{"compound": "AlCrO6Sb", "space_group": "#102", "method": "r²SCAN + SOC", "orbital moments (spins along a, Cr) [μB]": -0.028}
{"compound": "NiPdPtZn", "space_group": "#119", "method": "r²SCAN + SOC", "orbital moments (spins along c, Pd) [μB]": -0.005, "orbital moments (spins along c, Pt) [μB]": 0.091, "orbital moments (spins along a, Ni) [μB]": 0.046, "orbital moments (spins along a, Pd) [μB]": 0.009}
{"compound": "CuFe2Pt4Rh", "space_group": "#99", "method": "r²SCAN + SOC", "orbital moments (spins along c, Rh) [μB]": 0.064, "orbital moments (spins along a, Rh) [μB]": 0.044, "orbital moments (spins along a, Cu) [μB]": -0.013}
{"compound": "CuFe2Ir9", "space_group": "#123", "method": "r²SCAN + SOC", "orbital moments (spins along c, Fe) [μB]": 0.090, "orbital moments (spins along a, Fe) [μB]": 0.072}